DFT results

* Y₂Ti₂Ga₂B (C2/m): r2SCAN mean Ti NN distance 2.120 Å